When the Co-Ag compound CoAg (Pm$\bar{3}$m) is calculated with EAM (force field), the volume per atom is 14.2 Å³ per atom. We ran LDA on the lead cadmium telluride PbCdTe$_{2}$ (R$\bar{3}$m) ((0001) plane strained biaxially by +0.75%) (remark: doubtful) and found that its mean density of states in a window of roughly ±0.2 eV centred on E$_{F}$ is 0.141 states/eV per atom.